DFT results

We ran r²SCAN+rVV10 on rs-AlN with 12.5 cation% Be and 12.5 cation% Ti (fully relaxed, single Al₃₆Be₆Ti₆N₄₈ SQS) and found that its effective coordination number of N is 5.5 and its mean bond length of N is 1.997 Å. When zinc-blende-type GaN alloyed with Ca and Sn at cation fractions of 25% and 25%, respectively (fully relaxed, single Ga₂₄Ca₁₂Sn₁₂N₄₈ SQS) is calculated with r²SCAN+rVV10, the effective coordination number of N is 3.5 and the mean bond length of N is 2.029 Å. When wz-GaN:Be,Hf with 16.7% Be and 16.7% Hf as percentages of all cation sites (fully relaxed, single Ga₃₂Be₈Hf₈N₄₈ SQS) is calculated with r²SCAN+rVV10, the effective coordination number of N is 3.9 and the mean bond length of N is 1.936 Å. We ran r²SCAN+rVV10 on rock salt GaN with Zn on 25% of the cation sites and Sn on 25% of the cation sites (stress-free, one quasi-random Ga24Zn12Sn12N48 cell) and found that its effective coordination number of N is 5.5 and its mean bond length of N is 2.149 Å. We ran r²SCAN+rVV10 on Ca/Si co-substituted GaN in the layered hexagonal phase, kept flat, with cation-site fractions of 16.7% and 16.7%, respectively (on a wurtzite-phase (0001) template at +2% epitaxial strain, single quasirandom Ga₃₂Ca₈Si₈N₄₈ supercell) and found that its effective coordination number of N is 3.1 and its mean bond length of N is 1.883 Å. When zinc-blende-type GaN alloyed with Zn and W at cation fractions of 25% and 8.33%, respectively (fully relaxed, single Ga₃₂Zn₁₂W₄N₄₈ SQS) is calculated with r²SCAN+rVV10, the effective coordination number of N is 3.8 and the mean bond length of N is 1.952 Å. We ran r²SCAN+rVV10 on Be/Sn co-substituted AlN in the layered hexagonal phase, kept flat, with cation-site fractions of 8.33% and 8.33%, respectively (fully relaxed, single Al₄₀Be₄Sn₄N₄₈ SQS) and found that its effective coordination number of N is 4.3 and its mean bond length of N is 1.937 Å. When Zn/Mo co-substituted AlN in the layered hexagonal phase, kept flat, with cation-site fractions of 25% and 8.33%, respectively (fully relaxed, single Al₃₂Zn₁₂Mo₄N₄₈ SQS) is calculated with r²SCAN+rVV10 (remark: an electronic state is unsure), the effective coordination number of N is 4.2 and the mean bond length of N is 1.959 Å. When rs-AlN with 4.17 cation% Ga and 4.17 cation% Y (fully relaxed, single Al₄₄Ga₂Y₂N₄₈ SQS) is calculated with r²SCAN+rVV10, the effective coordination number of N is 5.9 and the mean bond length of N is 2.038 Å. When zinc-blende-type GaN alloyed with Li and Hf at cation fractions of 12.5% and 25%, respectively (fully relaxed, single Ga₃₀Hf₁₂Li₆N₄₈ SQS) is calculated with r²SCAN+rVV10, the effective coordination number of N is 3.9 and the mean bond length of N is 1.989 Å. We ran r²SCAN+rVV10 on rs-AlN with 8.33 cation% Li and 16.7 cation% Ti (fully relaxed, single Al₃₆Ti₈Li₄N₄₈ SQS) and found that its effective coordination number of N is 5.8 and its mean bond length of N is 2.034 Å. When Ga/Gd co-substituted AlN in the layered hexagonal phase, kept flat, with cation-site fractions of 8.33% and 8.33%, respectively (fully relaxed, single Al₄₀Ga₄Gd₄N₄₈ SQS) is calculated with r²SCAN+rVV10, the effective coordination number of N is 4.3 and the mean bond length of N is 1.965 Å. When rs-AlN with 25 cation% Mg and 12.5 cation% V (fully relaxed, single Al₃₀Mg₁₂V₆N₄₈ SQS) is calculated with r²SCAN+rVV10, the effective coordination number of N is 5.6 and the mean bond length of N is 2.037 Å.